First-principles data

orthorhombic FePtPdNi (space group Cmmm) by PET-OMat-S (machine-learned potential) → incompressibility 157 GPa
ilmenite CoSnO3, in the unit cell of MnSnO3 by r2SCAN → magnetization M 0.0 μ_B/atom